2H-MoS2 (P6_3/mmc), molybdenum monovacancy paired with a substitutional chlorine impurity at the sulfur site, 2H polytype, at the measured lattice, charge -3, atom: Mo with 5 S at 2.34 to 2.40 Å and 1 Cl at 2.45 Å, 2.5 Å from the defect by r2SCAN -> net Bader charge on Mo in the ground state 1.30 e, Δq_Bader(Mo) relative to the pristine bulk 0.06 e
pristine Mo(110), surface Mo atom (bonded to 10 Mo, and to 2 C and Ru of the adsorbate; 0.1 Å above the adsorbate-free surface's top heavy atom) beside intact adsorbed Ru(EtCp)2, adsorbate coverage of 0.89 per nm² by r2SCAN on r2SCAN+rVV10 geometries (remark: partly dissociated, with a bond stretched by over 18%) -> Mo Bader charge (ground state) 0.41 e, Bader charge of Mo with the core hole (hole charge included) -0.07 e